Computed values

Mo3S6Te2W (P3m1, No. 156), point defect Fe_Mo (site 3 of 3), 8.33% Fe-doped; PBEsol+SOC; M_tot per cell 2.035 Bohr magnetons; maximum local spin moment 1.918 Bohr magnetons; largest orbital moment magnitude on any atom 0.023 Bohr magnetons
GdNiO3 (Pnma, No. 62), point defect S_O (4-fold site), sublattice concentration 1/24; r2SCAN (remark: doubtful); M_tot per cell 64 Bohr magnetons